Simulation summary

F-covered Nb(110) (3.3 F atoms per nm² on the terrace), etch step *NbF2 + *F → NbF3(g) (the Nb is an adatom, and takes F from the terrace), A = 1.23 nm² per surface cell | r2SCAN+rVV10 | zero-point correction to the activation barrier -0.02 eV
silicon carbide (space group F-43m), recoiling C atom, one simulation of a primary knock-on atom with 4 bonds to silicon, 0 K cell of 184 atoms, launched with 20.6 eV roughly 3° off [111] and 68° from head-on toward a bonded neighbor, launch line passing 1.6 Å from the silicon atom 3.2 Å ahead | r2SCAN molecular dynamics | recoil atom kinetic energy after 24.14 fs 3.44 eV | recoil atom kinetic energy after 36.26 fs 2.44 eV | recoil atom kinetic energy after 53.8 fs 0.66 eV | recoil atom kinetic energy after 81.77 fs 0.54 eV | recoil atom kinetic energy after 120.54 fs 0.25 eV | recoil atom kinetic energy after 182 fs 0.46 eV
Mo (space group Im-3m), free-standing 0.73 nm thick (111) film, 8 atomic layers, 300 K, current along [1-21] | PBEsol on rescaled r2SCAN geometries (remark: not checked against measurements) | conductance per unit width in the ballistic limit 7.13 G₀/nm | ballistic electrical conductance divided by cross-section area 0.765 ×10¹⁵ S/m² | (G_bal/A)/(G_bal/A)_bulk 0.598 | relative conductivity σ/σ_bulk (constant-τ approximation, same τ for both) 0.241
bare Cu(111) surface, reaction HfCpCl3 → Hf(C5H5)Cl2* + Cl* (HfCpCl3 = trichloro(cyclopentadienyl)hafnium), 0.88 nm² supercell, gas pressure 10 Pa | transition-state theory on r2SCAN+rVV10 (remark: this method missed its lab check on sticking probabilities) | Arrhenius activation energy E_a with the adsorbed state as initial state, T = 250 °C 0.08 eV | log10 of the prefactor of the reaction from the adsorbed state in s⁻¹ at 250 °C 12.6 | log10 of the forward rate constant from the adsorbed state (s⁻¹) at 250 °C 11.9 | log10 of the back-reaction rate constant in s⁻¹ at 250 °C 10.1 | log10 of forward reaction events per site per second at 250 °C, disregarding the reverse reaction 4.1
amorphous SiO2 surface at a coverage of 4.1 Si-CH3 groups per nm², C atom (in a molecule with no bond to the surface; bonded to H and 2 C; one of 5 alike) of intact adsorbed benzaldehyde, at a coverage of 0.69/nm² | r2SCAN on r2SCAN+rVV10 geometries (remark: one small patch, and a learned potential made the glass; at best metastable, as a reacted form is lower) | Bader atomic charge q(C) in the electronic ground state -0.08 e | net Bader charge of the core-ionized carbon atom, core-hole charge included -1.25 e | extra electrons in the adsorbate's Bader volumes with the core hole relative to the ground state (overestimate of charge transfer) 0.07 | range of initial-state C 1s core-level shifts among like atoms (max − min) 0.21 eV
atomic C on the stepped Ir(211) surface, C areal density 1.4 nm⁻², minimum-energy site | rev-vdW-DF2 | largest host-lattice atomic displacement u_max 0.18 Å | E_strain(host) 0.43 eV
reaction Me-amd* → CH3NC(CH3)NCH2* + H* on Ru(10-15), Me-amd: N,N'-dimethylacetamidinate | harmonic transition-state theory on rev-vdW-DF2 (remark: this method missed its lab check on barriers) | base-10 logarithm of the forward reaction rate constant in s⁻¹ at 200 °C 7.3 | base-10 logarithm of the forward reaction rate constant in s⁻¹ at 300 °C 8.3 | base-10 logarithm of the forward reaction rate constant in s⁻¹ at 400 °C 9.0 | log10 of the site-normalized backward rate constant in s⁻¹ at unit coverages, 300 °C 5.8
the gas-phase reaction SiCl2(C2H4) → SiCl2 + C2H4 | a collision-limit estimate on ωB97M-V//PBE0-D3(BJ) (remark: not checked against measurements) | common logarithm of an upper bound on the high-pressure-limit rate constant in s⁻¹ at 200 °C 8.6 | common logarithm of an upper bound on the high-pressure-limit rate constant in s⁻¹ at 300 °C 10.3 | common logarithm of an upper bound on the high-pressure-limit rate constant in s⁻¹ at 400 °C 11.4
O vacancy with added N near the amorphous SiO2/amorphous InGaZnO4 interface, 1.2 Å into the a-InGaZnO4 from interface 2 | TASK (remark: one site in one model; one charge is only metastable; the glass itself may hold the carrier; includes a wider rearrangement of the stack; the same calculation in HSE06 missed its lab check) | thermodynamic transition level ε(+3/+2) relative to the valence band maximum of amorphous InGaZnO4 -0.73 eV | thermodynamic transition level ε(+1/0) relative to the valence band maximum of amorphous InGaZnO4 -0.55 eV
the gas-phase ion-pair formation e⁻ + SiF2Br → SiF2⁺ + Br⁻ + e⁻ | ωB97M-V//ωB97X-D3(BJ) (remark: not checked against measurements) | 0 K thermochemical limit for the reaction 9.25 eV
freestanding Hf0.5Zr0.5O2 membrane with (001) faces and 6 cation layers, derived from the monoclinic P21/c polymorph, alternate-plane Hf/Zr ordering, ε_biaxial = +1.5%, bare surfaces | r2SCAN+rVV10 (remark: not checked against measurements) | interlayer spacing between cation layers 1 and 2 (numbered from the surface with the higher vacuum level) 2.613 Å | interlayer spacing between cation layers 2 and 3 (numbered from the surface with the higher vacuum level) 2.600 Å | interlayer spacing between cation layers 3 and 4 (numbered from the surface with the higher vacuum level) 2.594 Å | interlayer spacing between cation layers 4 and 5 (numbered from the surface with the higher vacuum level) 2.601 Å | interlayer spacing between cation layers 5 and 6 (numbered from the surface with the higher vacuum level) 2.615 Å
gaseous (SiCl3)2O, name: hexachlorodisiloxane | ωB97X-D3(BJ) | bond length between Si and Cl 2.017 Å | bond length between Si and O 1.618 Å
LaAlO3 in its perovskite form, P-1 phase, (001) film, biaxial strain of 0%, a ≤ b in pseudocubic notation | DFT-PBEsol (remark: the same calculation in PBEsol on the r2SCAN+rVV10 structure missed its lab check; its symmetry isn't settled) | high-frequency dielectric constant along a 4.73 | relative permittivity at optical frequencies for E ∥ b 4.79 | electronic (ion-clamped) permittivity along c 4.80
beta-silicon nitride (space group P63/m), Fe-for-Si substitution, charge -1, spin 5/2, about Cs symmetry, nucleus: N with 2 Si at 1.68 Å and 1 Fe at 1.90 Å, 1.9 Å from the atom with the most spin | DFT-HSE06 | ¹⁴N A-tensor eigenvalue of smallest magnitude 3.66 MHz | ¹⁴N principal hyperfine coupling constant (middle by magnitude) 5.71 MHz | largest-magnitude principal value of the ¹⁴N hyperfine tensor 7.27 MHz | core contribution to A_iso(¹⁴N) -1.60 MHz
the gas-phase reaction AlH2I → AlI + H2 | ωB97M-V//PBE0-D3(BJ) (remark: this method missed its lab check on main-group barriers; the program warned about an electronic state) | enthalpy of activation at 298 K for a single step 301.3 kJ mol⁻¹
BPSG (Si28B6P4O75 model, Si:B:P = 14:3:2), reaction B-O + HF → B-F + H-O of one molecule with one B-O bond, one scissile bond (1.35 Å, chosen for a low TS), attacked B center bound to 3 O, leaving-group O to 1 B and 1 Si at 155° to the scissile bond | PBE0-D3(BJ) on r2SCAN+rVV10 geometries (remark: the glass is a bond-switching model) | calculated electronic gap of the cell at k = 0 before the gas molecule enters 7.81 eV
4H-SiC (P63mc) doped with phosphorus to 1.0×10²¹ cm⁻³ (2.08% of the carbon sites), ordered array of neutral impurities on hexagonal (h) sites, 4 nearest-neighbor Si, pure host's r2SCAN lattice, local symmetry 3m, spin-orbit coupling neglected | TASK on r2SCAN geometries (remark: not checked against measurements; another form is close in energy, and other methods may prefer it) | free electrons per dopant 1
SrNi3Ge2 (space group P63/mmc), at the r2SCAN equilibrium geometry | LAK | ρ₀λ product along a (constant mean free path approximation) 9.11 ×10⁻¹⁶ Ω m² | ρ₀λ product along c (constant mean free path approximation) 129 ×10⁻¹⁶ Ω m² | resistivity-mean free path product ρλ in the constant-λ approximation (from the orientationally averaged conductivity) 13.2 ×10⁻¹⁶ Ω m²
B31 rhodium silicide, (001) surface orientation, [010] transport direction, no grain boundaries, purely diffuse surface scattering | r2SCAN + a Boltzmann size-effect model (remark: not checked against measurements; its bulk resistivity comes from a calculation that missed its lab check) | film resistivity ρ at t = 5 nm, T = 295 K 33.3 μΩ cm | film resistivity ρ at t = 10 nm, T = 295 K 28.2 μΩ cm | film resistivity ρ at t = 20 nm, T = 295 K 25.8 μΩ cm
zincite (zinc oxide), Cu–vacancy defect pair (Cu_Zn–V_Zn), charge -2, spin 1/2, about Cs symmetry, nucleus: Cu with 4 O at 1.82 to 2.08 Å, part of the defect and with the most spin | r2SCAN on HSE06 geometries | site spin magnetisation (Voronoi-cell integration) 0.658 electrons
thermal ALD cycle TaI5 → purge → SiH3N(CH3)2 → purge for TaSi2 on the Si-terminated (10-12) surface of TaSi2, doses: 10 Pa for 2 s then 100 Pa for 10 s, with 5 s purges | a mean-field microkinetic model on rev-vdW-DF2 (worse than guessing on published processes) (remark: this model missed its lab check; growth from the precursor alone may be false; some by-products' volatility is assumed; saturation is unsure, as dense layers rebuild the surface; etching, with solid C favoured; that may be false, as this functional puts deposition too far uphill; the amount may depend on the film's assumed reach) | net per-cycle Si growth at 400 °C -10 atoms/nm² | net per-cycle Ta growth at 400 °C -5.0 atoms/nm²
fivefold site of GaF3(01-12), reaction Ga(acac)3* → Ga vacancy + Ga(acac)3(g) at a top Ga atom (originally bonded to 5 F), A = 2.01 nm² per surface cell | HSE06-D3(BJ)//r2SCAN+rVV10 (remark: not checked against measurements; a state may be metastable) | energy required for desorption of the etch product 2.87 eV
lithium- and hafnium-codoped wurtzite GaN, with 8.33% and 16.7% of cation sites occupied, respectively, 0 GPa, Ga36Hf8Li4N48 quasirandom supercell, single configuration, one polar domain | r2SCAN+rVV10 (remark: not checked against measurements) | e33 1.59 C/m² | e31 -0.43 C/m² | e15 -0.29 C/m² | e31,f -1.09 C/m²
an O dangling bond (backed by one Hf) near the interface of amorphous HfO2 on monolayer WSe2, 1.2 Å into the amorphous HfO2 from interface 1, total charge 0, reaction: O-H + H′2 → O-H′ + HH′ | RPBE (remark: one path at one site in one model; not checked against measurements) | ΔE_IS relative to a lone neutral passivated DB and H2 gas 0.37 eV | energy of the reaction end point, taking the isolated charge-neutral passivated site plus H2(g) as zero 0.37 eV